When cinnabar CdTe (P3121) (+4.5% shear strain between [11-20] and [1-100]) is calculated with DFT-LDA, the E_strained − E_unstrained is -2.821 meV per atom and the stress in shear is 0.802 GPa. When CoAu3Ni3 (Imm2) is calculated with HISS, the net spin moment is 0.69 Bohr magnetons per atom. When Ga3B5N6As2 (Pmm2) is calculated with rev-vdW-DF2, the formation energy is -0.02 eV/atom. We ran DFT (r2SCAN) on ScRh4In3 (Pmmm) (-1.5% uniaxial strain along [010]) and found that its density of electronic states g(E) within roughly 0.2 eV on either side of the Fermi level is 0.265 states/eV per atom, its E_strained − E_unstrained is 1.959 meV per atom and its uniaxial stress σ (positive in tension) is -2.200 GPa. When SrMgO4 (C2) is calculated with hybrid DFT (HSE06), the mean atomic volume is 12.3 A^3/atom. We ran PET-OMat-S (machine-learned potential) on Ta4Ru5 (I4/mmm) (remark: without LO-TO splitting) and found that its highest phonon wavenumber at q = 0 (without LO–TO splitting) is 238 1/cm. When SrZnYTaO6 (F-43m) is calculated with DFT (PBEsol) (remark: doubtful), the directionally averaged hole effective mass (harmonic mean) is 0.694 m_e. When AuAlSe2 (R-3m) is calculated with DFT-LDA, the formation energy is -0.48 eV/atom. We ran LAK on PbHgTe2 (P4/mmm) and found that its computed VBM–CBM gap is 0.00 eV. When LiYO2 (P4/nmm) (on the lattice of LiBiO2) is calculated with HSE06+BSE, the R(589 nm) is 10.53 % and the real refractive index (589 nm) is 1.961. When Sn3Ge3Se5Te (P4mm) (+0.8% biaxial strain in the (001) plane) is calculated with SOGGA11, the E_strained − E_unstrained is 1.568 meV per atom and the mean in-plane stress σ∥ (positive = tensile) is 1.567 GPa. We ran DFT-LDA on CdZnS2 (P3m1) (-2% biaxial strain in the (0001) plane) and found that its computed VBM–CBM gap is 1.36 eV. When BaLaNO (R3m) is calculated with DFT (r2SCAN), the mean atomic volume is 19.9 A^3/atom. We ran DFT-LDA on RuCu4Al5 (C2/m) and found that its density of electronic states g(E) within roughly 0.2 eV on either side of the Fermi level is 0.352 states/eV per atom. When Fe3Pt2PdNi6 (Pmm2) is calculated with HSE12s (remark: doubtful: the cell isn't fully relaxed), the computed VBM–CBM gap is 0.00 eV. We ran hybrid DFT (HSE06) on MgLi2SnS4 (I-42m) (remark: doubtful: it includes the strain energy of another functional's geometry) and found that its formation energy is -1.15 eV/atom. When CsLiZnTe2 (I-4m2) is calculated with EV93, the conduction-band effective mass is 0.25 m_e. When MgZnPt6 (Fm-3m) (-1.6% biaxial strain in the (111) plane) is calculated with r2SCAN+SOC, the mean atomic volume is 14.7 A^3/atom. We ran MS2 on Ga4B3As7 (R3m) (+2% biaxial strain in the (0001) plane) and found that its computed direct gap Eg,dir is 0.488 eV. We ran SevenNet-0 (machine-learned potential) on Cr4GaTe4Se4 (F-43m) and found that its mean atomic volume is 26.3 A^3/atom. When Ge7Si (Cm) (+2.25% uniaxial strain along [100]) is calculated with DFT-LDA, the computed direct gap Eg,dir is 0.364 eV. We ran DFT (r2SCAN) on Y6OsO12 (R-3) and found that its R(589 nm) is 16.75 %, its real refractive index (589 nm) is 2.330, its 589 nm extinction coefficient is 0.325, its real refractive index (193 nm) is 2.682 and its 193 nm extinction coefficient is 0.587. We ran hybrid DFT (HSE06) on Ta4SnC2As (P-6m2) (+2.4% biaxial strain in the (0001) plane) and found that its computed VBM–CBM gap is 0.00 eV. When Ni5SnP (P4/mmm) is calculated with SevenNet-l3i5 (machine-learned potential), the lowest Γ-point phonon frequency excluding acoustic modes (imaginary reported as negative) is 120.8 1/cm. We ran rev-vdW-DF2 on SbNS2Cl6 (Immm) (at 4 GPa) and found that its computed direct gap Eg,dir is 0.701 eV. When CsSnI2Br perovskite (P4/mmm) is calculated with optB86b-vdW, the conduction-band effective mass is 0.08 m_e. When MnFe3In4 (P4/mmm) is calculated with DFT (PBEsol) (remark: without LO-TO splitting), the highest phonon wavenumber at q = 0 (without LO–TO splitting) is 226 1/cm. We ran SevenNet-l3i5 (machine-learned potential) on BaRuO4 (I41/amd) and found that its mean atomic volume is 19.7 A^3/atom. When C4H7I2NS2 (Cc) (at 5 GPa) is calculated with PBEsol+D3 (remark: doubtful), the conduction-band effective mass is 1.90 m_e. When Sc3CoIn (P63/mmc) (-2.4% uniaxial strain along [1-100]) is calculated with MS2, the density of electronic states g(E) within roughly 0.2 eV on either side of the Fermi level is 0.895 states/eV per atom. When ErRhIn5 (P4/mmm) is calculated with DFT (r2SCAN), the formation energy is -0.53 eV/atom. When NaFeH3 (P63/mmc) (spins parallel) is calculated with MGGAC, the net spin moment is 0.39 Bohr magnetons per atom.